Within DFT (PBEsol), HfTi5N6 (space group P-6m2) is found to have an atomic volume of 9.7 Å^3/atom.
Ca2InGaN2 (space group P4mm) (pressure: 6 GPa) was studied in AM05, where its atomic volume equals 15.7 Å^3/atom.